{"formula": "non-crystalline InGaZnO4 formed by cooling at 270 kelvin per picosecond", "case": "O atom (bonded to 2 Ga and 2 Zn; 3.72 Å from the defect) at an O vacancy (charge 0; the missing O was bonded to 2 In, 1 Ga and 1 Zn; nearest metals Ga at 1.5 Å, Zn at 2.2 Å, In at 2.3 Å, In at 2.8 Å and Ga at 3.3 Å)", "xc": "r²SCAN", "remark": "such values missed their lab check; a learned potential made the glass", "C_Q (e²qQ/h) of ¹⁷O [MHz]": 2.63, "asymmetry parameter η of the electric field gradient tensor": 0.77}
{"formula": "gaseous Ru(acac)2(CO)⁻", "case": "doublet, anion of: bis(acetylacetonato)(carbonyl)ruthenium", "xc": "ωB97X-D3(BJ)", "largest ∠O–Ru–O [deg]": 173}
{"formula": "a-HfO2 with 6.7 F/nm²", "case": "reaction HfH4* → Hf vacancy + HfH4(g) at a top Hf atom (originally bonded to 5 F and 1 O), cell area 1.19 nm²", "xc": "HSE06-D3(BJ)//r²SCAN+rVV10", "remark": "not checked against measurements; one patch of a glass that a learned potential made; the surface is metastable, as it has a lower form", "energy change on desorption of the etch product [eV]": 5.30}
{"formula": "gas-phase reaction SiH2Et2 → SiHEt2 + H", "xc": "ωB97M-V//PBE0-D3(BJ)", "bond-breaking enthalpy at 298 K [kJ mol⁻¹]": 394.7, "free energy change ΔG for the reaction at 298 K, 1 bar [kJ mol⁻¹]": 358, "free energy change ΔG for the reaction at 500 K, 1 bar [kJ mol⁻¹]": 332, "free energy change ΔG for the reaction at 700 K, 1 bar [kJ mol⁻¹]": 305}